DFT results

Compound & Case & Method & Reciprocal of the direction-averaged inverse hole effective mass [mₑ] \\
\hline
2H-WTe$_{2}$ & 2D sheet, thickness of 3 layers & GLLB-SC & 0.377 \\